LDA predicts that r-BN (space group R3m) (+2% uniaxial strain along [11-20]) has a strain-induced change in total energy of 8.992 meV per atom and a uniaxial tensile stress (negative in compression) of 16.64 GPa. r2SCAN gives LaAuGa6 (space group P4/mmm) (-2% biaxial strain in the (100) plane) (remark: doubtful) a strain-induced change in total energy of 6.814 meV per atom.